Computed values

formula, symmetry, case, method, unit-cell parameter a [Å], lattice constant c [Å], relative change in volume per atom [%]
HgO, P3221, "Au substituting for Hg, 1 in 12", r2SCAN+D3(BJ), 3.571, 8.713, -1.675